First-principles data

Crystal & Space group & Case & Method & Distance from the Pb atom to its nearest neighbour, O (charge 0) [Å] & Displacement of the Pb atom from the lattice site (charge 0) [Å] & Distance from the Pb atom to its nearest neighbour, O (charge -2) [Å] & Displacement of the Pb atom from the lattice site (charge -2) [Å] \\
\hline
rhombohedral BTO & R3m, No. 160 & Pb_Ti defect & r2SCAN meta-GGA & 2.11 & 0.11 & 2.29 & 0.07 \\